Simulation summary

## Ag2 Cr3 Nb1 S8 (space group P2/m)
r2SCAN shifted to the HSE06 gap results
computed onset above band gap: 0.22 eV
onset of direct absorption at 10 per μm: 1.33 eV
direct absorption at 589 nm: 30 per μm
efficiency of an ideal solar cell 0.5 μm thick by direct absorption: 24.8 %

## SrInGaF6 (space group P312)
DFT-r2SCAN results
field gradient Vzz (Sr): 9.37 ×10²¹ V/m²
field gradient's asymmetry (Sr): 0.00
quadrupole coupling size (Sr): 69.1 MHz
highest NQR line (Sr): 11.5 MHz
field gradient Vzz (In): -0.41 ×10²¹ V/m²
field gradient's asymmetry (In): 0.00